Computed values

Task: estimate the PBEsol+SOC result for MoCu2Al (P63/mmc).
Answer: total magnetic moment per atom 0.22 Bohr magnetons per atom

Task: estimate the MS-B86bl result for Ga2CuRu (Fm-3m, #225).
Answer: DOS within ~0.2 eV of E_F 0.458 states/eV per atom and mean Fermi speed 6.503 10⁵ m/s